Calculated properties

At the r2SCAN shifted to the HSE06 gap level, Na2ThUN4 in P2/m, no. 10 shows a computed onset above band gap of 0.37 eV, an onset of direct absorption at 10 per μm of 3.17 eV, a direct absorption at 589 nm of 0.00 per μm and an efficiency of an ideal solar cell 0.5 μm thick by direct absorption of 8.3 %.